First-principles data

When rhombohedral ZnSnO3 in R32, no. 155 is calculated with HSEsol, the volume is 11.1 Å³ per atom.
When AlCu7 in P-6m2 is calculated with GGA-PBEsol, the volume is 11.7 Å³ per atom.
When orthorhombic ErSeI in Pmmn, no. 59 (+0.5% (001) biaxial strain) is calculated with rVV10 (remark: not the ground state), the volume is 34.6 Å³ per atom.
When Mg2Cd2TeSe3 in Pm is calculated with PET-OMAD-S (machine-learned potential), the volume is 28.7 Å³ per atom.